Computed values

r2SCAN+rVV10 run on hydrogenated amorphous silicon carbonitride (SiCN:H) with 39% H (modelled as Si36N22C28H54), reaction Si-CH3 + HBr → Si-Br + CH4 of one molecule with one Si-CH3 bond, at one 1.88 Å bond picked for a low transition state, with the attacked Si bonded to 1 N and 3 C, and the leaving C to 3 H and 1 Si at angles of 106°, 112° and 116° to the bond, at the transition state (remark: the glass is a bond-switching model) finished: Bader charge on Si at the site of attack = 2.81 e, q_Bader(leaving C) = -0.70 e, net Bader charge on the reacting molecule's Br = -0.61 e, QTAIM charge of the transferred H atom = 0.28 e
r2SCAN+rVV10 run on amorphous carbon-doped silicon oxide (SiCOH) with a methyl/Si molar ratio of one third (represented by Si30C10O55H30), reaction Si-O + H2O → Si-OH + H-O of one molecule with one Si-O bond, at one 1.64 Å bond picked for a low transition state, with the attacked Si bonded to 3 O and 1 C, and the leaving O to 2 Si at an angle of 124° to the bond, in the product (remark: the glass is a bond-switching model) finished: Bader charge on Si at the site of attack = 3.14 e, q_Bader(leaving O) = -1.48 e, net Bader charge on the reacting molecule's O = -1.48 e, QTAIM charge of the transferred H atom = 0.66 e
r2SCAN+rVV10 run on a-Hf2Si2O5N2, reaction Si-O + H2O → Si-OH + H-O of one molecule with one Si-O bond, at one 1.62 Å bond picked for a low transition state and for a low product, with the attacked Si bonded to 3 O and 1 N, and the leaving O to 2 Si at an angle of 132° to the bond, at the transition state (remark: a learned potential made the glass; other bonds change too) finished: Bader charge on Si at the site of attack = 3.16 e, q_Bader(leaving O) = -1.53 e, net Bader charge on the reacting molecule's O = -1.38 e, QTAIM charge of the transferred H atom = 0.66 e
r2SCAN+rVV10 run on Si27C18O45H54 model of organosilicate glass (SiCOH) with a methyl-to-silicon ratio of 2:3, reaction Si-CH3 + H2O → Si-OH + CH4 of one molecule with one Si-CH3 bond, at one 1.83 Å bond picked as typical, with the attacked Si bonded to 3 O and 1 C, and the leaving C to 3 H and 1 Si at angles of 108°, 111° and 113° to the bond, with the molecule beside it, before it reacts (remark: the glass is a bond-switching model) finished: Bader charge on Si at the site of attack = 3.15 e, q_Bader(leaving C) = -0.79 e, net Bader charge on the reacting molecule's O = -1.27 e, QTAIM charge of the transferred H atom = 0.63 e
r2SCAN+rVV10 run on a-Al2SiO5, reaction Si-O + NH3 → Si-NH2 + H-O of one molecule with one Si-O bond, at one 1.66 Å bond picked as typical, with the attacked Si bonded to 4 O, and the leaving O to 1 Si and 2 Al at angles of 106° and 116° to the bond, with the molecule beside it, before it reacts (remark: a learned potential made the glass; other bonds change too) finished: Bader charge on Si at the site of attack = 3.23 e, q_Bader(leaving O) = -1.67 e, net Bader charge on the reacting molecule's N = -1.44 e, QTAIM charge of the transferred H atom = 0.50 e
r2SCAN+rVV10 run on a-CaMgSi2O6, reaction Si-O + H2O → Si-OH + H-O of one molecule with one Si-O bond, at one 1.68 Å bond picked as typical, with the attacked Si bonded to 4 O, and the leaving O to 2 Si and 1 Ca at angles of 89° and 124° to the bond, at the transition state (remark: a learned potential made the glass; other bonds change too) finished: Bader charge on Si at the site of attack = 3.20 e, q_Bader(leaving O) = -1.56 e, net Bader charge on the reacting molecule's O = -1.39 e, QTAIM charge of the transferred H atom = 0.63 e
r2SCAN+rVV10 run on a-Si:H with 10 at.% H (H12Si108 model), reaction Si-H + H2 → Si-H + H2 of one molecule with one Si-H bond, at one 1.5 Å bond picked as typical, with the attacked Si bonded to H at 1.50, Si at 2.33, Si at 2.35 and Si at 2.48 Å, and the leaving H to 1 Si, in the product (remark: a learned potential made the glass) finished: Bader charge on Si at the site of attack = 0.61 e, Bader charge on the attacking H atom of the molecule = -0.62 e
r2SCAN+rVV10 run on borosilicate glass (Si30B8O72 model, Si:B = 15:4), reaction Si-O + HF → Si-F + H-O of one molecule with one Si-O bond, at one 1.63 Å bond picked as typical, with the attacked Si bonded to 4 O, and the leaving O to 2 Si at an angle of 124° to the bond, with the molecule beside it, before it reacts (remark: the glass is a bond-switching model) finished: Bader charge on Si at the site of attack = 3.25 e, q_Bader(leaving O) = -1.63 e, net Bader charge on the reacting molecule's F = -0.78 e, QTAIM charge of the transferred H atom = 0.75 e